{"compound": "FeGa6CrO12", "space_group": "C2/c", "method": "r2SCAN+U", "formation energy [eV per atom]": -2.10}
{"compound": "Li2Nb3O3", "space_group": "Amm2", "method": "DFT-r2SCAN", "density [g/cm³]": 6.01, "energy above competing phases [meV/atom]": 65, "cohesive energy [eV/atom]": 5.79, "states at Fermi level [per eV per atom]": 0.27}